Task: estimate the r²SCAN result for NaTl2Y (Fm-3m).
Answer: net spin moment 0.0 μB per atom

Task: estimate the r²SCAN result for P2Zn (Pna21) (carriers: holes, per-atom: 0.1).
Answer: r2SCAN Tc for p-type doping of 0.1 holes per atom 18.4 K, r2SCAN-based critical temperature for superconductivity in anisotropic theory under p-type doping of 0.1 holes per atom 18.5 K, electron-phonon coupling strength calculated with r2SCAN at a hole concentration of 0.1 per atom 1.12 and r2SCAN ωln for hole doping of 0.1 per atom 18.6 meV

Task: estimate the the Bethe-Salpeter equation (on r²SCAN's bands) result for RbC2H (P4/nmm).
Answer: Bethe-Salpeter binding energy Eb of the first singlet exciton 3.173 eV, energy of the first bright exciton relative to the lowest singlet exciton 908 meV, first bright exciton's total oscillator strength 2.36 per nm³, oscillator strength of the first bright exciton along its strongest polarization direction 3.5 per nm³ and S1–T1 exciton energy gap 1099.8 meV

Q: What does r²SCAN give for Ga3Mg5 (P63/mcm)?
A: The net spin moment is 0.0 μB per atom.

Task: estimate the r²SCAN+rVV10 result for KTlCl2 (P4/mmm).
Answer: ΔEf -1.7 eV/atom

Q: What does r²SCAN give for B4CTiV2 (R-3m)?
A: The average volume per atom is 8 A^3/atom.

Task: estimate the r²SCAN result for Cs2GeF6 (P-3m1).
Answer: static k value 6

Task: estimate the r²SCAN result for LiMoO6Ta (P31c) (gap: G0W0, wavelength: 285, thickness: 500).
Answer: computed Kane energy at the minimum direct band gap 0.08 eV

Task: estimate the r²SCAN result for ScSn (I41/amd).
Answer: computed E_gap 0.0 eV

Task: estimate the r²SCAN result for CoAlV2O8 (C2/m) (no spin).
Answer: density 4.66 g/cm³ and cohesive energy per atom 5.73 eV/atom

Task: estimate the Boltzmann equation in PET-MAD (on a structure that the potential relaxed and DFT didn't) result for MgS3Si (C222) (temperature: 300).
Answer: MLIP-BTE ⟨κ_lat⟩ at room temperature 8.70 W/(m·K), κL along the highest-κL direction (BTE, MLIP, 300 K) 11.20 W/(m·K), lowest directional lattice thermal conductivity at room temperature from the Boltzmann transport equation with a machine-learning interatomic potential 6.10 W/(m·K), κL,max/κL,min at room temperature (MLIP, BTE) 1.84, MLIP-BTE average κ_lat at room temperature with no isotope scattering 8.90 W/(m·K) and MLIP-BTE average phonon linewidth normalized by frequency at room temperature 0.8 %

Q: What does r²SCAN give for HfO2 (C2/m)?
A: The density is 8.04 g/cm³, the signed distance to the hull of all other phases (positive above) is 82 meV per atom and the cohesive energy per atom is 7.73 eV/atom.
Experimentally, HfO2 (monoclinic, P21/c) has a cohesive energy of 7.6959 eV per atom (0 K). Experimentally, HfO2 (phase not stated) has a density of 10.108 g/cm³ (X-ray diffraction).

Q: What does HSE06 with spin-orbit coupling give for AgAuBr2 (C2/m)?
A: The minimum direct gap minus fundamental gap from HSE06 with spin-orbit coupling is 0.17 eV and the HSE06 band gap reduction due to spin-orbit coupling is 0.16 eV.

Q: What does r²SCAN give for Fe2ReW2 (R-3m)?
A: The net spin moment is 1.0 μB per atom.

Q: What does r²SCAN give for BBrS3Tl4 (R3m)?
A: The net spin moment is 0.0 μB per atom.

Task: estimate the PBEsol result for NbTe (Fm-3m) (wavelength: 633, thickness: 10).
Answer: metric chroma (C*) 15, solar absorptivity of a planar surface 29 %, luminous transmittance in daylight (10 nm film) 38 %, hyperbolic bandwidth 0.00 eV, polarised reflectance contrast ΔR at 633 nm 2 points and a* − b* -14

Task: estimate the r²SCAN result for cubic ClCsO4 (F-43m).
Answer: density 3.14 g/cm³, signed distance to the hull of all other phases (positive above) 32 meV per atom and cohesive energy per atom 2.96 eV/atom
When ClCsO4 (Pnma) is measured, the density is 3.327 g/cm³ (298 K).

Task: estimate the r²SCAN result for Ac3InN (Pm-3m).
Answer: average volume per atom 31 A^3/atom

Task: estimate the r²SCAN+D4 result for BrCl2Ge2Li (P-3m1).
Answer: average volume per atom 27 A^3/atom

Task: estimate the HSE06 result for O8SiSn6 (F-43m).
Answer: computed lowest direct bandgap 2.62 eV, density 5.16 g/cm³ and signed distance to the hull of all other phases (positive above) 53 meV per atom

Task: estimate the r²SCAN+rVV10 result for Sr5Au4Te3 (P-3m1).
Answer: average volume per atom 31 A^3/atom

Q: What does r²SCAN+rVV10 give for AsCl3Zn3 (P-3m1)?
A: The average volume per atom is 22 A^3/atom.

Task: estimate the r²SCAN result for Cu3Ga2La (Cmmm).
Answer: density 7.80 g/cm³, signed distance to the hull of all other phases (positive above) 14 meV per atom, cohesive energy per atom 3.94 eV/atom and N(EF) 0.40 per eV per atom

Task: estimate the HSE06 result for LiS2Sb (Cc).
Answer: computed E_gap 1.0 eV